amorphous 2:1:1 indium-gallium-zinc oxide, O atom (of a hydroxyl; neighbours Ga at 1.88 Å (which has 4 O), Ga at 1.92 Å (5 O); H at 0.981 Å; 0.98 Å from the defect) at interstitial H (charge +1; as a hydroxyl; nearest metals Ga at 2.4 Å, Ga at 2.6 Å, Ga at 2.8 Å, In at 3.1 Å and Zn at 3.1 Å) / r²SCAN ΔSCF (remark: a learned potential made the glass; without the cell's charged background, about 0.2 eV higher per unit of positive charge) / core-level O 1s binding-energy shift (relative to its element's mean in the defect-free film) 2.16 eV